Computed values

Within DD-RSH-CAM, Au at an interstitial site (Au_i) in ordered Ga0.25Al0.75P (P-43m, no. 215) (chemically ordered alloy) (remark: a lower state may be missing; a further charge may be stable; this method missed its lab check) is found to have an upper limit of the stable charge-state range of 1 e and a lowest value of q among the stable charge states of -1 e.